Relaxed structures from a DFT study of the reaction N-SiH2(NEt2)* + NH2 → N-SiH2(NEtCHMe)* + NH3 (hydrogen abstraction by a radical; following N-H* + SiH2(NEt2)2 → N-SiH2(NEt2)* + HNEt2; the grafted Si is bonded to one NH of the surface) on β-Si3N4(0001) with 6.0 NH2 and 6.0 NH per nm²

They can include metastable forms, forms that only their symmetry keeps from distorting, and reference structures, such as a clean host or a free molecule. Many lattices were held, and may come from another functional. Learned potentials proposed many of the starting structures, and made any amorphous part.

A slab (4 C, 58 H, 71 N and 46 Si atoms, net moment 1 μB), relaxed in r2SCAN+rVV10 with the first 60 atoms held:
179
Lattice="13.1581 0 0 -6.5791 11.3953 0 0 0 27.5" pbc="T T F"
H 10.907 0.976 6
H 6.859 1.361 6
H 1.971 1.461 6
H 4.328 4.775 6
H 0.28 5.159 6
H 8.55 5.26 6
H -2.251 8.573 6
H 6.859 8.958 6
H 1.971 9.058 6
H 4.546 1.866 6.36
H -0.657 2.727 6.36
H 9.268 3.005 6.359
H -2.033 5.664 6.36
H 5.922 6.525 6.36
H 2.69 6.803 6.359
H 4.546 9.463 6.36
H -0.657 10.323 6.36
H -3.89 10.602 6.359
N 8.772 0 7.197
Si 10.487 0.212 7.197
Si 7.731 1.378 7.197
Si 1.52 2.207 7.197
N -0.203 2.392 7.197
N 4.609 2.426 7.197
N 8.752 2.779 7.197
N 2.193 3.798 7.197
Si 3.908 4.011 7.197
Si 1.152 5.177 7.197
Si 8.099 6.006 7.197
N -1.97 6.225 7.197
N 6.376 6.19 7.197
N 2.173 6.577 7.197
N -4.386 7.597 7.197
Si -2.672 7.809 7.197
Si 7.731 8.975 7.197
Si 1.52 9.804 7.197
N -0.203 9.989 7.197
N 4.609 10.023 7.197
N -4.406 10.375 7.197
N 4.386 0 8.649
N 10.985 1.02 8.649
N 1.97 1.372 8.649
N 6.782 1.406 8.649
Si 5.059 1.591 8.649
Si -1.152 2.42 8.649
Si 9.251 3.586 8.649
N -2.193 3.798 8.649
N 4.406 4.818 8.649
N 0.203 5.205 8.649
N 8.549 5.171 8.649
Si -1.52 5.39 8.649
Si 5.427 6.218 8.649
Si 2.672 7.384 8.649
N 4.386 7.597 8.649
N -2.173 8.617 8.649
N 1.97 8.969 8.649
N 6.782 9.003 8.649
Si 5.059 9.188 8.649
Si -1.152 10.017 8.649
Si -3.908 11.183 8.649
Si 10.492 0.201 10.101
Si 7.738 1.389 10.102
Si 1.506 2.208 10.102
N -0.219 2.392 10.094
N 4.618 2.414 10.095
N 8.76 2.791 10.093
N 2.192 3.799 10.131
Si 3.914 3.998 10.102
Si 1.159 5.189 10.102
Si 8.085 6.006 10.102
N -1.962 6.211 10.094
N 6.36 6.191 10.094
N 2.182 6.591 10.095
N -4.386 7.597 10.132
Si -2.665 7.797 10.101
Si 7.739 8.987 10.101
Si 1.504 9.803 10.104
N -0.22 9.988 10.093
N 4.617 10.01 10.094
N -4.4 10.39 10.094
N 2.193 11.393 10.133
N 4.383 0.003 11.644
N 10.99 1.003 11.554
N 1.95 1.376 11.556
N 6.797 1.419 11.555
Si 5.079 1.588 11.557
Si -1.163 2.408 11.556
Si 9.245 3.6 11.555
N -2.193 3.798 11.645
N 4.41 4.802 11.555
N 0.215 5.221 11.556
N 8.53 5.174 11.555
Si -1.506 5.384 11.555
Si 5.416 6.206 11.556
Si 2.668 7.401 11.556
N -2.17 8.6 11.555
N 1.945 8.97 11.564
N 6.796 9.016 11.555
Si 5.077 9.185 11.553
Si -1.168 10.008 11.551
Si -3.913 11.2 11.556
N 4.387 7.599 11.65
N -0.156 2.424 12.936
N 4.572 2.454 12.939
N 8.752 2.725 12.936
N -2.022 6.248 12.935
N 6.421 6.218 12.938
N 2.188 6.513 12.941
N -0.165 10.031 12.93
N 4.568 10.058 12.932
N -4.404 10.321 12.938
Si 10.476 0.235 13.02
Si 7.722 1.365 13.023
Si 1.538 2.208 13.02
Si 3.901 4.021 13.018
Si 1.145 5.155 13.017
Si 8.115 6.005 13.019
Si -2.686 7.822 13.015
Si 7.723 8.96 13.019
Si 1.525 9.817 13.023
N 2.196 3.797 13.18
N 8.768 7.595 13.181
N 2.195 11.394 13.181
H 4.174 1.821 13.634
H 9.509 2.677 13.621
H -0.496 3.101 13.62
H -2.443 5.615 13.616
H 2.974 6.414 13.59
H 6.082 6.898 13.619
H 4.232 9.42 13.647
H -3.647 10.277 13.622
H -0.507 10.718 13.605
H 1.786 7.932 14.31
N 10.908 1.151 14.418
N 6.739 1.278 14.432
N 2.1 1.377 14.426
N 4.333 4.937 14.419
N 0.143 5.097 14.423
N 8.677 5.173 14.424
N -2.231 8.718 14.42
N 1.95 8.931 14.444
N 6.721 8.892 14.428
H -0.532 5.841 14.541
H -1.241 8.898 14.53
H 1.788 0.424 14.56
H 11.889 1.358 14.552
H 6.099 2.032 14.637
H 8.371 4.218 14.559
H 5.313 5.142 14.559
H 6.091 9.666 14.595
H 10.483 0.81 15.272
H 7.226 0.942 15.255
H 2.034 1.912 15.282
H 3.889 4.636 15.277
H 0.64 4.91 15.284
H 8.623 5.706 15.283
H -2.635 8.376 15.283
H 7.216 8.641 15.274
H -0.336 10.245 15.807
Si 2.51 9.383 15.984
H 3.841 10.051 15.975
H 2.667 8.107 16.746
C 0.04 10.325 16.83
N 1.49 10.543 16.775
H 8.745 1.855 16.888
H 0.008 8.181 17.178
H -0.43 11.219 17.253
C -0.377 9.099 17.635
H -1.469 9.025 17.669
C 8.313 1.416 17.793
H 7.237 1.612 17.787
H 3.126 11.178 17.893
C 2.038 11.319 17.869
H 8.735 1.933 18.66
H -0.012 9.161 18.662
H 1.649 10.935 18.851
N 1.106 10.505 20.628
H 1.798 9.751 20.723
H 1.59 11.306 21.054

A slab (4 C, 58 H, 71 N and 46 Si atoms, net moment 1 μB), relaxed in r2SCAN+rVV10 with the first 60 atoms held:
179
Lattice="13.1581 0 0 -6.5791 11.3953 0 0 0 27.5" pbc="T T F"
H 10.907 0.976 6
H 6.859 1.361 6
H 1.971 1.461 6
H 4.328 4.775 6
H 0.28 5.159 6
H 8.55 5.26 6
H -2.251 8.573 6
H 6.859 8.958 6
H 1.971 9.058 6
H 4.546 1.866 6.36
H -0.657 2.727 6.36
H 9.268 3.005 6.359
H -2.033 5.664 6.36
H 5.922 6.525 6.36
H 2.69 6.803 6.359
H 4.546 9.463 6.36
H -0.657 10.323 6.36
H -3.89 10.602 6.359
N 8.772 0 7.197
Si 10.487 0.212 7.197
Si 7.731 1.378 7.197
Si 1.52 2.207 7.197
N -0.203 2.392 7.197
N 4.609 2.426 7.197
N 8.752 2.779 7.197
N 2.193 3.798 7.197
Si 3.908 4.011 7.197
Si 1.152 5.177 7.197
Si 8.099 6.006 7.197
N -1.97 6.225 7.197
N 6.376 6.19 7.197
N 2.173 6.577 7.197
N -4.386 7.597 7.197
Si -2.672 7.809 7.197
Si 7.731 8.975 7.197
Si 1.52 9.804 7.197
N -0.203 9.989 7.197
N 4.609 10.023 7.197
N -4.406 10.375 7.197
N 4.386 0 8.649
N 10.985 1.02 8.649
N 1.97 1.372 8.649
N 6.782 1.406 8.649
Si 5.059 1.591 8.649
Si -1.152 2.42 8.649
Si 9.251 3.586 8.649
N -2.193 3.798 8.649
N 4.406 4.818 8.649
N 0.203 5.205 8.649
N 8.549 5.171 8.649
Si -1.52 5.39 8.649
Si 5.427 6.218 8.649
Si 2.672 7.384 8.649
N 4.386 7.597 8.649
N -2.173 8.617 8.649
N 1.97 8.969 8.649
N 6.782 9.003 8.649
Si 5.059 9.188 8.649
Si -1.152 10.017 8.649
Si -3.908 11.183 8.649
Si 10.492 0.201 10.101
Si 7.739 1.389 10.101
Si 1.506 2.208 10.102
N -0.219 2.391 10.094
N 4.618 2.414 10.095
N 8.76 2.791 10.093
N 2.192 3.799 10.132
Si 3.914 3.998 10.102
Si 1.159 5.189 10.102
Si 8.085 6.007 10.102
N -1.962 6.211 10.094
N 6.36 6.191 10.095
N 2.182 6.591 10.096
N -4.385 7.597 10.131
Si -2.665 7.797 10.101
Si 7.739 8.987 10.101
Si 1.505 9.803 10.103
N -0.219 9.987 10.094
N 4.617 10.01 10.094
N -4.399 10.389 10.094
N 2.193 11.393 10.133
N 4.384 0.002 11.646
N 10.989 1.004 11.553
N 1.952 1.376 11.555
N 6.796 1.417 11.554
Si 5.078 1.588 11.557
Si -1.163 2.408 11.556
Si 9.245 3.6 11.555
N -2.194 3.797 11.646
N 4.41 4.802 11.555
N 0.215 5.22 11.556
N 8.53 5.174 11.555
Si -1.506 5.384 11.555
Si 5.416 6.207 11.556
Si 2.668 7.4 11.557
N -2.169 8.6 11.555
N 1.947 8.971 11.563
N 6.796 9.014 11.554
Si 5.078 9.186 11.552
Si -1.166 10.008 11.553
Si -3.913 11.199 11.556
N 4.387 7.6 11.652
N -0.155 2.419 12.936
N 4.573 2.454 12.941
N 8.75 2.726 12.936
N -2.023 6.248 12.935
N 6.42 6.218 12.938
N 2.185 6.513 12.942
N -0.162 10.028 12.934
N 4.574 10.063 12.931
N -4.405 10.321 12.938
Si 10.478 0.238 13.022
Si 7.722 1.364 13.019
Si 1.539 2.206 13.019
Si 3.901 4.022 13.018
Si 1.143 5.153 13.017
Si 8.114 6.004 13.018
Si -2.687 7.821 13.014
Si 7.723 8.96 13.018
Si 1.529 9.817 13.022
N 8.776 -0.001 13.183
N 2.196 3.796 13.179
N 8.768 7.595 13.18
H 4.163 1.821 13.629
H 9.509 2.678 13.618
H -0.497 3.095 13.621
H -2.447 5.614 13.614
H 2.971 6.412 13.59
H 6.081 6.898 13.62
H -3.649 10.277 13.622
H -0.501 10.712 13.612
H 4.255 9.423 13.653
H 1.776 7.931 14.314
N 10.901 1.156 14.417
N 6.736 1.278 14.426
N 2.104 1.377 14.426
N 4.331 4.938 14.421
N 0.139 5.091 14.42
N 8.677 5.173 14.424
N -2.231 8.723 14.416
N 1.955 8.928 14.443
N 6.722 8.894 14.429
H -0.539 5.832 14.541
H -1.241 8.917 14.504
H 1.792 0.424 14.561
H 11.877 1.361 14.58
H 6.09 2.031 14.619
H 8.371 4.218 14.557
H 5.311 5.145 14.558
H 6.107 9.679 14.6
H 10.423 0.884 15.267
H 7.235 0.967 15.251
H 2.04 1.912 15.282
H 3.895 4.623 15.278
H 0.632 4.897 15.282
H 8.618 5.706 15.282
H -2.614 8.367 15.283
H 7.221 8.64 15.272
H 3.919 9.968 15.945
Si 2.555 9.377 15.967
H -0.182 9.836 16.061
N 1.608 10.622 16.744
H 2.596 8.129 16.779
C 0.174 10.385 16.937
H -0.359 11.342 16.929
H 7.695 2.025 17.29
H 9.889 0.261 17.394
C 8.817 0.181 17.548
C 8.079 1.357 18.082
H 0.323 8.632 18.205
C -0.154 9.616 18.211
H -1.235 9.471 18.297
H 7.223 1.076 18.705
H 8.747 1.955 18.705
H 0.19 10.152 19.099
H 2.454 10.699 19.692
H 2.359 9.457 20.744
N 2.315 10.469 20.678
H 3.127 10.822 21.174

A slab (4 C, 55 H, 70 N and 46 Si atoms, net moment 1 μB), relaxed in r2SCAN+rVV10 with the first 60 atoms held:
175
Lattice="13.1581 0 0 -6.5791 11.3953 0 0 0 27.5" pbc="T T F"
H 10.907 0.976 6
H 6.859 1.361 6
H 1.971 1.461 6
H 4.328 4.775 6
H 0.28 5.159 6
H 8.55 5.26 6
H -2.251 8.573 6
H 6.859 8.958 6
H 1.971 9.058 6
H 4.546 1.866 6.36
H -0.657 2.727 6.36
H 9.269 3.005 6.359
H -2.033 5.664 6.36
H 5.922 6.525 6.36
H 2.689 6.803 6.359
H 4.546 9.463 6.36
H -0.657 10.323 6.36
H -3.89 10.602 6.359
N 8.772 0 7.197
Si 10.487 0.212 7.197
Si 7.731 1.379 7.197
Si 1.52 2.207 7.197
N -0.203 2.392 7.197
N 4.609 2.426 7.197
N 8.752 2.779 7.197
N 2.193 3.798 7.197
Si 3.908 4.011 7.197
Si 1.152 5.177 7.197
Si 8.099 6.006 7.197
N -1.97 6.225 7.197
N 6.376 6.191 7.197
N 2.173 6.577 7.197
N -4.386 7.597 7.197
Si -2.672 7.809 7.197
Si 7.731 8.975 7.197
Si 1.52 9.804 7.197
N -0.203 9.989 7.197
N 4.609 10.023 7.197
N -4.406 10.375 7.197
N 4.386 0 8.649
N 10.985 1.02 8.649
N 1.97 1.372 8.649
N 6.783 1.406 8.649
Si 5.059 1.591 8.649
Si -1.152 2.42 8.649
Si 9.251 3.586 8.649
N -2.193 3.799 8.649
N 4.406 4.818 8.649
N 0.203 5.205 8.649
N 8.549 5.171 8.649
Si -1.52 5.389 8.649
Si 5.427 6.218 8.649
Si 2.672 7.384 8.649
N 4.386 7.597 8.649
N -2.173 8.617 8.649
N 1.97 8.969 8.649
N 6.782 9.003 8.649
Si 5.059 9.188 8.649
Si -1.152 10.017 8.649
Si -3.908 11.183 8.649
Si 10.492 0.201 10.101
Si 7.738 1.389 10.103
Si 1.505 2.208 10.101
N -0.219 2.392 10.094
N 4.618 2.413 10.094
N 8.759 2.791 10.094
N 2.192 3.799 10.132
Si 3.914 3.998 10.101
Si 1.158 5.189 10.102
Si 8.085 6.006 10.101
N -1.962 6.211 10.094
N 6.36 6.191 10.094
N 2.181 6.591 10.094
N -4.386 7.597 10.131
Si -2.665 7.797 10.1
Si 7.739 8.987 10.101
Si 1.505 9.803 10.103
N -0.219 9.988 10.094
N 4.617 10.01 10.094
N -4.399 10.389 10.094
N 2.193 11.393 10.133
N 4.384 0.001 11.645
N 10.989 1.003 11.552
N 1.952 1.376 11.555
N 6.796 1.417 11.556
Si 5.078 1.586 11.556
Si -1.164 2.409 11.555
Si 9.243 3.599 11.557
N 10.963 3.798 11.647
N 4.411 4.801 11.554
N 0.214 5.222 11.557
N 8.53 5.173 11.555
Si -1.508 5.385 11.556
Si 5.417 6.206 11.555
Si 2.67 7.4 11.553
N 4.388 7.599 11.649
N -2.168 8.601 11.553
N 1.947 8.97 11.561
N 6.795 9.016 11.554
Si 5.077 9.186 11.553
Si -1.164 10.008 11.555
Si -3.913 11.199 11.555
N -0.154 2.424 12.933
N 4.567 2.452 12.937
N 8.748 2.726 12.938
N 6.42 6.217 12.938
N -2.024 6.25 12.937
N 2.194 6.508 12.937
N -0.16 10.027 12.937
N 4.567 10.059 12.933
N -4.407 10.322 12.937
Si 10.476 0.237 13.02
Si 7.716 1.364 13.028
Si 1.538 2.207 13.018
Si 3.901 4.02 13.016
Si 1.145 5.154 13.016
Si 8.114 6.005 13.018
Si -2.689 7.824 13.012
Si 7.721 8.961 13.018
Si 1.532 9.816 13.022
N 8.774 0.001 13.188
N 2.196 3.796 13.181
N 8.766 7.596 13.179
H 4.158 1.818 13.625
H 9.507 2.677 13.62
H -0.498 3.094 13.622
H -2.454 5.617 13.613
H 2.986 6.399 13.578
H 6.081 6.899 13.618
H 4.207 9.42 13.637
H -3.648 10.274 13.619
H -0.493 10.718 13.614
H 1.84 7.915 14.256
N 10.912 1.159 14.41
N 6.726 1.274 14.434
N 2.099 1.376 14.425
N 4.334 4.936 14.416
N 0.143 5.103 14.422
N 8.678 5.177 14.425
N -2.245 8.735 14.411
N 1.991 8.914 14.421
N 6.718 8.893 14.426
H -0.545 5.838 14.525
H -1.26 8.944 14.516
H 1.787 0.423 14.557
H 11.89 1.356 14.563
H 6.075 2.028 14.602
H 8.373 4.222 14.564
H 5.315 5.142 14.555
H 6.082 9.663 14.585
H 10.445 0.872 15.26
H 7.243 1.021 15.278
H 2.028 1.911 15.281
H 3.891 4.635 15.274
H 0.639 4.934 15.288
H 8.624 5.714 15.28
H -2.642 8.39 15.275
H 7.215 8.652 15.275
Si 2.444 9.327 16.01
H 3.67 10.161 16.06
H 0.073 7.838 16.229
H -0.725 10.24 16.303
H 2.695 8.042 16.708
N 1.296 10.282 16.922
C 8.139 0.243 17.148
H 9.188 0.512 17.09
C -0.087 9.833 17.105
C -0.222 8.321 17.166
H -1.266 8.057 17.354
H 6.213 1.125 17.594
C 7.241 1.094 17.973
H 7.62 2.119 17.975
H 0.385 7.904 17.973
H -0.465 10.252 18.043
H 7.177 0.772 19.028

A slab (4 C, 55 H, 70 N and 46 Si atoms, net moment 1 μB), relaxed in r2SCAN+rVV10 with the first 60 atoms held:
175
Lattice="13.1581 0 0 -6.5791 11.3953 0 0 0 27.5" pbc="T T F"
H 10.907 0.976 6
H 6.859 1.361 6
H 1.971 1.461 6
H 4.328 4.775 6
H 0.28 5.159 6
H 8.55 5.26 6
H -2.251 8.573 6
H 6.859 8.958 6
H 1.971 9.058 6
H 4.546 1.866 6.36
H -0.657 2.727 6.36
H 9.269 3.005 6.359
H -2.033 5.664 6.36
H 5.922 6.525 6.36
H 2.689 6.803 6.359
H 4.546 9.463 6.36
H -0.657 10.323 6.36
H -3.89 10.602 6.359
N 8.772 0 7.197
Si 10.487 0.212 7.197
Si 7.731 1.379 7.197
Si 1.52 2.207 7.197
N -0.203 2.392 7.197
N 4.609 2.426 7.197
N 8.752 2.779 7.197
N 2.193 3.798 7.197
Si 3.908 4.011 7.197
Si 1.152 5.177 7.197
Si 8.099 6.006 7.197
N -1.97 6.225 7.197
N 6.376 6.191 7.197
N 2.173 6.577 7.197
N -4.386 7.597 7.197
Si -2.672 7.809 7.197
Si 7.731 8.975 7.197
Si 1.52 9.804 7.197
N -0.203 9.989 7.197
N 4.609 10.023 7.197
N -4.406 10.375 7.197
N 4.386 0 8.649
N 10.985 1.02 8.649
N 1.97 1.372 8.649
N 6.783 1.406 8.649
Si 5.059 1.591 8.649
Si -1.152 2.42 8.649
Si 9.251 3.586 8.649
N -2.193 3.799 8.649
N 4.406 4.818 8.649
N 0.203 5.205 8.649
N 8.549 5.171 8.649
Si -1.52 5.389 8.649
Si 5.427 6.218 8.649
Si 2.672 7.384 8.649
N 4.386 7.597 8.649
N -2.173 8.617 8.649
N 1.97 8.969 8.649
N 6.782 9.003 8.649
Si 5.059 9.188 8.649
Si -1.152 10.017 8.649
Si -3.908 11.183 8.649
Si 10.492 0.201 10.102
Si 7.738 1.389 10.103
Si 1.505 2.208 10.101
N -0.22 2.391 10.094
N 4.618 2.413 10.094
N 8.76 2.791 10.093
N 2.192 3.799 10.132
Si 3.914 3.998 10.101
Si 1.158 5.189 10.101
Si 8.086 6.006 10.101
N -1.962 6.211 10.094
N 6.361 6.19 10.094
N 2.182 6.59 10.093
N -4.386 7.597 10.131
Si -2.665 7.797 10.1
Si 7.738 8.987 10.101
Si 1.505 9.803 10.103
N -0.219 9.988 10.094
N 4.617 10.01 10.094
N -4.4 10.39 10.094
N 2.193 11.393 10.134
N 4.384 0.002 11.644
N 10.989 1.001 11.556
N 1.951 1.376 11.555
N 6.796 1.418 11.556
Si 5.078 1.587 11.556
Si -1.164 2.408 11.556
Si 9.244 3.599 11.557
N 10.964 3.798 11.647
N 4.412 4.801 11.554
N 0.214 5.223 11.556
N 8.53 5.173 11.555
Si -1.507 5.386 11.556
Si 5.418 6.206 11.555
Si 2.671 7.399 11.552
N 4.388 7.598 11.647
N -2.168 8.601 11.553
N 1.946 8.968 11.561
N 6.794 9.018 11.555
Si 5.076 9.186 11.554
Si -1.166 10.008 11.554
Si -3.913 11.199 11.555
N -0.155 2.425 12.935
N 4.566 2.452 12.937
N 8.751 2.721 12.937
N 6.421 6.219 12.937
N -2.022 6.252 12.936
N 2.197 6.507 12.937
N -0.163 10.028 12.935
N 4.56 10.053 12.935
N -4.406 10.323 12.937
Si 10.474 0.233 13.023
Si 7.717 1.363 13.027
Si 1.538 2.207 13.018
Si 3.9 4.021 13.015
Si 1.145 5.155 13.015
Si 8.116 6.006 13.017
Si -2.686 7.826 13.014
Si 7.722 8.961 13.018
Si 1.528 9.812 13.022
N 2.196 3.797 13.179
N 8.768 7.597 13.179
N 2.191 11.393 13.194
H 4.154 1.819 13.624
H 9.511 2.671 13.62
H -0.494 3.104 13.618
H -2.451 5.619 13.614
H 2.991 6.392 13.573
H 6.084 6.902 13.617
H 4.185 9.414 13.632
H -3.647 10.274 13.618
H -0.498 10.714 13.615
H 1.869 7.905 14.24
N 10.916 1.15 14.415
N 6.716 1.284 14.424
N 2.102 1.376 14.424
N 4.332 4.94 14.414
N 0.142 5.1 14.419
N 8.682 5.173 14.42
N -2.245 8.736 14.413
N 1.996 8.905 14.415
N 6.719 8.893 14.425
H 11.896 1.363 14.539
H 8.382 4.215 14.545
H -0.54 5.839 14.529
H -1.266 8.966 14.525
H 1.793 0.423 14.557
H 6.057 2.031 14.588
H 5.311 5.149 14.555
H 6.077 9.661 14.575
H 10.493 0.825 15.275
H 7.169 0.976 15.277
H 2.038 1.91 15.281
H 3.884 4.648 15.272
H 0.632 4.913 15.284
H 8.616 5.699 15.281
H -2.65 8.405 15.279
H 7.215 8.662 15.276
Si 2.27 9.338 16.037
H 3.34 10.356 16.177
H -0.175 8.3 16.473
H 2.658 8.076 16.724
N 0.913 10.026 16.878
H 5.535 0.704 16.963
H -1.155 9.664 16.979
C -0.211 9.141 17.178
H 8.412 0.468 17.333
C 0.913 11.301 17.444
C 6.228 0.591 17.816
H 6.45 1.591 18.193
H 5.661 0.07 18.599
C -0.187 8.611 18.607
H -1.046 7.96 18.794
H 0.726 8.039 18.787
H -0.214 9.432 19.327

A slab (4 C, 55 H, 70 N and 46 Si atoms, net moment 1 μB), relaxed in r2SCAN+rVV10 with the first 60 atoms held:
175
Lattice="13.1581 0 0 -6.5791 11.3953 0 0 0 27.5" pbc="T T F"
H 10.907 0.976 6
H 6.859 1.361 6
H 1.971 1.461 6
H 4.328 4.775 6
H 0.28 5.159 6
H 8.55 5.26 6
H -2.251 8.573 6
H 6.859 8.958 6
H 1.971 9.058 6
H 4.546 1.866 6.36
H -0.657 2.727 6.36
H 9.268 3.005 6.359
H -2.033 5.664 6.36
H 5.922 6.525 6.36
H 2.69 6.803 6.359
H 4.546 9.463 6.36
H -0.657 10.323 6.36
H -3.89 10.602 6.359
N 8.772 0 7.197
Si 10.487 0.212 7.197
Si 7.731 1.378 7.197
Si 1.52 2.207 7.197
N -0.203 2.392 7.197
N 4.609 2.426 7.197
N 8.752 2.779 7.197
N 2.193 3.798 7.197
Si 3.908 4.011 7.197
Si 1.152 5.177 7.197
Si 8.099 6.006 7.197
N -1.97 6.225 7.197
N 6.376 6.19 7.197
N 2.173 6.577 7.197
N -4.386 7.597 7.197
Si -2.672 7.809 7.197
Si 7.731 8.975 7.197
Si 1.52 9.804 7.197
N -0.203 9.989 7.197
N 4.609 10.023 7.197
N -4.406 10.375 7.197
N 4.386 0 8.649
N 10.985 1.02 8.649
N 1.97 1.372 8.649
N 6.782 1.406 8.649
Si 5.059 1.591 8.649
Si -1.152 2.42 8.649
Si 9.251 3.586 8.649
N -2.193 3.798 8.649
N 4.406 4.818 8.649
N 0.203 5.205 8.649
N 8.549 5.171 8.649
Si -1.52 5.39 8.649
Si 5.427 6.218 8.649
Si 2.672 7.384 8.649
N 4.386 7.597 8.649
N -2.173 8.617 8.649
N 1.97 8.969 8.649
N 6.782 9.003 8.649
Si 5.059 9.188 8.649
Si -1.152 10.017 8.649
Si -3.908 11.183 8.649
Si 10.492 0.201 10.101
Si 7.739 1.389 10.101
Si 1.506 2.208 10.102
N -0.219 2.392 10.094
N 4.618 2.413 10.095
N 8.76 2.791 10.093
N 2.192 3.799 10.131
Si 3.913 3.998 10.101
Si 1.159 5.19 10.102
Si 8.085 6.006 10.102
N -1.962 6.212 10.094
N 6.359 6.191 10.095
N 2.181 6.591 10.096
N -4.386 7.597 10.131
Si -2.665 7.797 10.101
Si 7.739 8.987 10.101
Si 1.505 9.803 10.104
N -0.219 9.987 10.094
N 4.616 10.01 10.094
N -4.399 10.389 10.094
N 2.193 11.393 10.132
N 4.384 0.002 11.645
N 10.989 1.003 11.552
N 1.953 1.376 11.555
N 6.797 1.417 11.553
Si 5.078 1.588 11.557
Si -1.163 2.408 11.555
Si 9.245 3.601 11.555
N 10.964 3.797 11.646
N 4.41 4.802 11.555
N 0.214 5.221 11.555
N 8.529 5.174 11.555
Si -1.507 5.384 11.555
Si 5.416 6.207 11.556
Si 2.667 7.4 11.557
N -2.169 8.6 11.555
N 1.946 8.971 11.563
N 6.795 9.015 11.554
Si 5.077 9.186 11.553
Si -1.166 10.008 11.553
Si -3.912 11.199 11.556
N 4.386 7.599 11.652
N -0.154 2.42 12.934
N 4.574 2.455 12.94
N 8.75 2.727 12.936
N -2.025 6.247 12.935
N 6.419 6.217 12.938
N 2.184 6.514 12.943
N -0.163 10.029 12.934
N 4.572 10.062 12.931
N -4.405 10.322 12.937
Si 10.478 0.238 13.02
Si 7.722 1.365 13.019
Si 1.539 2.207 13.018
Si 3.901 4.022 13.018
Si 1.143 5.153 13.016
Si 8.113 6.004 13.019
Si -2.689 7.821 13.013
Si 7.722 8.961 13.018
Si 1.528 9.817 13.023
N 8.776 0 13.181
N 2.197 3.796 13.178
N 8.766 7.595 13.18
H 4.173 1.822 13.633
H 9.51 2.676 13.617
H -0.496 3.095 13.62
H -2.453 5.613 13.611
H 2.968 6.416 13.593
H 6.08 6.898 13.619
H 4.243 9.423 13.649
H -3.649 10.278 13.622
H -0.502 10.714 13.612
H 1.782 7.937 14.327
N 10.904 1.157 14.414
N 6.738 1.276 14.428
N 2.101 1.377 14.426
N 4.331 4.937 14.42
N 0.136 5.083 14.417
N 8.677 5.174 14.425
N -2.233 8.722 14.415
N 1.957 8.935 14.447
N 6.722 8.894 14.429
H -0.548 5.819 14.533
H -1.244 8.917 14.503
H 1.786 0.426 14.561
H 11.881 1.361 14.573
H 6.102 2.031 14.637
H 8.376 4.218 14.559
H 5.311 5.143 14.561
H 6.097 9.671 14.599
H 7.234 0.938 15.244
H 10.428 0.89 15.266
H 2.033 1.914 15.281
H 3.888 4.63 15.277
H 0.629 4.896 15.28
H 8.62 5.707 15.282
H -2.619 8.37 15.282
H 7.219 8.64 15.273
Si 2.532 9.411 15.975
H 3.881 10.033 15.956
H -0.218 9.793 16.051
N 1.548 10.634 16.737
H 2.6 8.166 16.791
C 0.121 10.359 16.923
H -0.44 11.3 16.904
H 7.53 2.015 17.249
C 8.717 0.215 17.546
H 9.795 0.298 17.452
C 7.941 1.376 18.053
H 0.302 8.614 18.199
C -0.188 9.591 18.202
H -1.266 9.436 18.305
H 7.088 1.085 18.678
H 8.588 2.011 18.662
H 0.166 10.138 19.08
